Computed values

According to HSE06, Ni$_3$PdTl$_8$ (Pm$\bar{3}$m) has a bulk modulus B of 60 GPa. According to HSE06, CsYIn$_2$BrCl$_5$ (P1) has a calculated energy gap of 4.39 eV. At the PBEsol level, ordered PbS$_{0.75}$Se$_{0.25}$ (Pmmm) shows a heat of formation of -0.55 eV per atom. According to HSE12+SOC, Ca2ScWO6 (C2/m) has an atomic volume of 12.1 A^3/atom. According to LDA, BaSrGe$_4$Sb$_4$ (P2/m) has a heat of formation of -0.32 eV per atom. At the HSE06+BSE level, rhombohedral YOCl shows an E$_B$ of the lowest-lying direct exciton of 1.181 eV and a n(589 nm) with excitonic effects of 1.923. According to PBEsol, WZnAl$_2$ (I$\bar{4}$m2) (biaxial ε$_∥$ = +2%, (001) plane) has a density of electronic states g(E) within roughly 0.2 eV on either side of the Fermi level of 0.143 states/eV per atom, an energy relative to the unstrained structure of 12.57 meV atom⁻¹ and a mean biaxial stress (tension positive) of 6.707 GPa. At the HISS level, TaVSn$_2$ (I4mm) (at a pressure of 2 GPa) shows an atomic volume of 20.1 A^3/atom.